{"compound": "Zn5STe4", "space_group": "Imm2", "system": "(100) surface, 4.2 Å film", "method": "DFT-HSE06", "theoretical smallest direct gap [eV]": 3.383}